amorphous In-Ga-Zn-O (In:Ga:Zn = 3:1:2), O vacancy (charge +1; the missing O was bonded to 2 In and 1 Ga; nearest metals In at 1.9 Å, In at 2.1 Å, Ga at 2.3 Å, In at 3.3 Å and In at 3.7 Å) | r2SCAN (remark: not checked against measurements; a learned potential made the glass; it may ionize in a larger cell; this form is never the stable one in HSE06) | standard deviation σ of the entire In, Ga and H hyperfine pattern in ESR 192.5 mT | standard deviation of the complete electron paramagnetic resonance line shape from hyperfine coupling to all indium, gallium and hydrogen nuclei but the single largest contributor 101.3 mT | fractional spin participation ratio in a supercell of approximately 170 atoms 0.068